Calculated properties

formula & symmetry & system & method & remark & result \\
\hline
PdAgCu4Sn2 & Pm & neutral antisite Sn on the Cu sublattice (site 1 of 4), 32 atoms per supercell & r2SCAN+SOC & - & D(E) averaged from about 0.4 eV below to about 0.4 eV above EF 0.266 states/eV per atom \\
HfGeO4 & P4/nbm & - & LAK & - & reflectivity at 589 nm 12.11 %; index of refraction at 589 nm 2.067; 589 nm extinction coefficient 0.000; index of refraction at 193 nm 2.721; 193 nm extinction coefficient 0.361 \\
ordered MgZr0.5Ti0.5O3 & R3 & - & SG4 & - & energy of mixing ΔE_mix (reference states: MgTiO3 and MgZrO3, both in space group R3c) 13.44 meV atom⁻¹ \\
Rh2Ni3 & - & thin film exposing the (0001) face, t_film ≈ 10 Å, surface ∥ parent {111}_cubic, outermost Ni → Co & PBEsol+SOC & - & D(E) averaged from about 0.2 eV below to about 0.2 eV above EF 1.342 states/eV per atom; maximum atom-resolved spin moment 1.932 μ_B; max. abs. orbital moment on a single atom 0.114 μ_B \\
WFe2Ni & I-4m2 & (100) surface, 5.4 Å film & HSEsol & - & theoretical bandgap 0.0 eV \\
(110)-oriented Co2Pt2Cu surface & Imm2 & slab thickness = 8.5 Å & SOGGA & - & D(E) averaged from about 0.2 eV below to about 0.2 eV above EF 1.023 states/eV per atom; spin polarisation in the vicinity of the Fermi level -59.35 %; maximum atom-resolved spin moment 1.876 μ_B \\
A15 V3Al & - & Fe substitutional on Al, 1 in every 8 substituted & DFT (r2SCAN) & - & D(E) averaged from about 0.4 eV below to about 0.4 eV above EF 1.137 states/eV per atom; spin polarisation in the vicinity of the Fermi level -12.77 %; net spin magnetisation per cell 10.06 μ_B; maximum atom-resolved spin moment 1.996 μ_B \\
(001)-oriented TiW2 surface & I4/mmm & slab thickness = 14.2 Å & r2SCAN+SOC & - & surface energy σ 4.6 J/m² \\
(0001)-oriented Au2Ag3 surface & R-3m & slab thickness = 11.8 Å & DFT (LDA) & - & work function φ 5.0 eV \\
Hf2Nb7C6 & P1 & - & DFT (PBEsol) & - & D(E) averaged from about 0.4 eV below to about 0.4 eV above EF 0.342 states/eV per atom; energy of mixing ΔE_mix (reference states: Hf3C2 and Nb3C2, both in space group R-3m) -20.89 meV atom⁻¹ \\
(010)-oriented LaCo2Zn5 surface & Immm & slab thickness = 3.6 Å & BEEF-vdW & doubtful: it includes the strain energy of another functional's geometry & surface energy σ 1.1 J/m² \\
Sc3In2Al & P4/mmm & neutral antisite Sc on the In sublattice, 24-atom cell, μi = μi(pure element) & DFT (r2SCAN) & - & defect formation enthalpy ΔHf 0.9 eV \\
Y3MnAl3Si2 & P-62m & (10-10) surface, 17.7 Å film & DFT (PBEsol) & not the ground state & surface energy σ 1.5 J/m² \\
Mn5Si3-type Y5Si3 & - & Cr substitutional on Y (15-fold site), 1 in every 20 substituted & MACE-MPA-0 (machine-learned potential) & - & substitution energy E_sub 2.4 eV \\
In6Ga & C2/m & Si substitutional on In (next to 2 Ga and 10 In), 1 in every 24 substituted & OFR2 & doubtful & D(E) averaged from about 0.4 eV below to about 0.4 eV above EF 0.419 states/eV per atom \\
HfZrAsP & R3m & - & hybrid DFT (HSE06) & - & D(E) averaged from about 0.2 eV below to about 0.2 eV above EF 0.083 states/eV per atom \\